{"formula": "non-crystalline In-Ga oxide of metal composition In:Ga = 1:2", "case": "O atom (neighbours In at 2.11 Å (which has 5 O), Ga at 2.14 Å (5 O), In at 2.18 Å (6 O), In at 2.19 Å (5 O)), melt-quench model no. 5, without defects, 1 eV smearing, energy calibration from the experimental ZnO peak position", "xc": "r²SCAN with a full core hole", "remark": "such values missed their lab check; a learned potential made the glass", "onset of the O K-edge absorption (where the cross-section reaches 0.25 Mb) [eV]": 531.89, "centroid of the O K-edge absorption (over 528 to 548 eV) [eV]": 538.29, "peak energy of the O K-edge absorption (1st of 4 peaks) [eV]": 533.2, "peak energy of the O K-edge absorption (2nd of 4 peaks) [eV]": 537.1, "peak energy of the O K-edge absorption (3rd of 4 peaks) [eV]": 539.2, "peak energy of the O K-edge absorption (4th of 4 peaks) [eV]": 545.7}